First-principles data

PaMn3Ni2 (Amm2) by DFT (r2SCAN) -> net magnetic moment 0.00 μB per atom